Calculated properties

Within LC-ωPBE-D3(BJ)/SMD//B3LYP-D4, the aqueous cleavage of the Si-O bond of Si(OH)3-OSiH3 (a cluster model of SiO2) by H3PO4 (4 further explicit waters, etchant at 1 mol/L, associative path) (remark: this method missed its lab check; in ωB97M-V/SMD it lies below a neighboring minimum, so is no barrier from that side) is found to have a Gibbs energy of the first transition state relative to the separated reactants (Si-O forms and H transfer, 25 °C) of 55.8 kJ/mol.

Within ωB97M-V/C-PCM//B3LYP-D4, the wet-etch step in which aqueous F⁻ breaks the Si-Ge bond of the SiGe cluster model SiH2(OH)-GeH3 (microsolvated by 3 extra waters, 1 mol/L etchant, associative route) (remark: this method missed its lab check; no saddle was found, so a constrained structure stands in for it) is found to have a Gibbs energy of the first transition state relative to the separated reactants (Si-F forms, 25 °C) of 29.9 kJ/mol.

the attack of HF2⁻, accompanied by NH4⁺, that cleaves the Ge–Si bond of Ge(SiH3)2(OH)-SiH3 (a molecular model of SiGe) in water (microsolvated by 3 additional H2O, c(preassociated etchant) = 1 mol/L, direct path without an adduct) was studied in PBE0-D3(BJ)/SMD//B3LYP-D4 (remark: this method missed its lab check; no saddle was found, so a constrained structure stands in for it; in ωB97M-V/SMD it lies below a neighboring minimum, so is no barrier from that side), where its Gibbs energy of the first transition state relative to the separated reactants (Ge-F forms and Ge-Si breaks, 25 °C) equals 154.2 kJ/mol.

Ge–Si scission in SiGe by F⁻(aq) with NH4⁺(aq) (cluster model: GeH2(OH)-SiH3) (1 M pre-complexed etchant, +3 explicit H2O, associative route) was studied in r²SCAN-D4/SMD//B3LYP-D4 (remark: this method missed its lab check; no saddle was found, so a constrained structure stands in for it), where its Gibbs energy of the first transition state relative to the separated reactants (Ge-F forms, 25 °C) equals 43.9 kJ/mol and its Gibbs energy of the second transition state relative to the separated reactants (Ge-Si breaks, 25 °C) equals 136.3 kJ/mol.

Within ωB97M-V/C-PCM//B3LYP-D4, the reaction of H2SO4 with Zr(OH)3–OZr(OH)3 (model compound for ZrO2) that cleaves the Zr–O linkage in aqueous solution (pathway with the new ligand coordinating to the metal first, 3 additional explicit waters, preformed etchant complex at 1 mol/L) (remark: this method missed its lab check; includes the metal's uptake of water; the metal may hold too few waters; forms with a further bridge, which can be much lower, were left out) is found to have a Gibbs energy of the first transition state relative to the separated reactants (Zr-O forms, 25 °C) of -135.4 kJ/mol, a Gibbs energy of the second intermediate relative to the separated reactants (with the bond whole and a new group other than water on the metal, 25 °C) of -208.3 kJ/mol and a Gibbs energy of the third intermediate relative to the separated reactants (with the bond whole and a new group other than water on the metal, 25 °C) of -149.9 kJ/mol.

the aqueous cleavage of the Si-H bond of SiH(SiH3)(OH)-H (a cluster model of silicon) by HF (3 further explicit waters, etchant at 1 mol/L, associative path) was studied in ωB97M-V/C-PCM//B3LYP-D4 (remark: this method missed its lab check; in ωB97M-V/SMD it lies below a neighboring minimum, so is no barrier from that side), where its Gibbs energy of the first transition state relative to the separated reactants (Si-F forms and 2 H transfers, 25 °C) equals 63.5 kJ/mol.

the aqueous Ga–O cleavage reaction between NH2OH (reacting at its O site) and Ga(OH)2(H2O)-OGa(OH)2(H2O) (a molecular model of Ga2O3) (1 M etchant, 3 more waters treated explicitly, bond from the metal to the incoming group forms first) was studied in r²SCAN-D4/SMD//B3LYP-D4 (remark: this method missed its lab check; includes the metal's uptake of water; the metal may hold too few waters; forms with a further bridge, which can be much lower, were left out), where its Gibbs energy of the first transition state relative to the separated reactants (Ga-O forms and H transfer, 25 °C) equals -7.8 kJ/mol, its Gibbs energy of the intermediate relative to the separated reactants (with the bond whole and a new group other than water on the metal, 25 °C) equals -24.3 kJ/mol and its Gibbs energy of the second transition state relative to the separated reactants (Ga-O breaks, 25 °C) equals 1.2 kJ/mol.

Within LC-ωPBE-D3(BJ)/SMD//B3LYP-D4, the aqueous cleavage of the Si-Cl bond of Si(SiH3)3-Cl (a cluster model of silicon after a halogen's etch) by HF (3 further explicit waters, etchant at 1 mol/L, associative path) (remark: this method missed its lab check) is found to have a Gibbs energy of the first transition state relative to the separated reactants (Si-F forms and H transfer, 25 °C) of 28.1 kJ/mol, a Gibbs energy of the intermediate relative to the separated reactants (adduct, 25 °C) of 17.3 kJ/mol and a Gibbs energy of the product complex relative to the separated reactants (25 °C) of 2.8 kJ/mol.

Within LC-ωPBE-D3(BJ)/SMD//B3LYP-D4, NH2O⁻ attack on GeH2(SiH3)–H (molecular model of SiGe) in water with rupture of the Ge–H bond (microsolvated by 3 extra waters, 1 mol/L etchant, associative route) (remark: this method missed its lab check; in ωB97M-V/SMD it lies below a neighboring minimum, so is no barrier from that side) is found to have a Gibbs energy of the first transition state relative to the separated reactants (Ge-O forms, 25 °C) of 81.4 kJ/mol.

Within r²SCAN-D4/SMD//B3LYP-D4, the attack of H3PO4(aq) that breaks the Si–N bond of SiF3-NHSi(OH)3 (a cluster representing silicon nitride) (microsolvated by 3 extra waters, 1 mol/L etchant, associative route) (remark: this method missed its lab check; the vibrations don't confirm a saddle) is found to have a Gibbs energy of the first transition state relative to the separated reactants (Si-O forms, 25 °C) of 16.0 kJ/mol.

the scission of the germanium–oxygen bond in GeF3-OSiH3 (a molecular model for the oxide of SiGe) by HF in water (microsolvated by 3 extra waters, 1 mol/L etchant, associative route) was studied in ωB97M-V/C-PCM//B3LYP-D4 (remark: this method missed its lab check; no saddle was found, so a constrained structure stands in for it), where its Gibbs energy of the first transition state relative to the separated reactants (Ge-F forms and 2 H transfers, 25 °C) equals 35.6 kJ/mol.

Within ωB97M-V/SMD//B3LYP-D4, the aqueous oxidation of the In-P bond of In(OH)2(H2O)-PH2 (a cluster model of InP) by Cl2 (3 further explicit waters, etchant at 1 mol/L, multistep oxidation) (remark: this method missed its lab check; no saddle was found, so a constrained structure stands in for it; includes the metal's uptake of water; the metal may hold too few waters) is found to have a Gibbs energy of the first transition state relative to the separated reactants (P-Cl forms and Cl-Cl breaks, 25 °C) of -3.3 kJ/mol.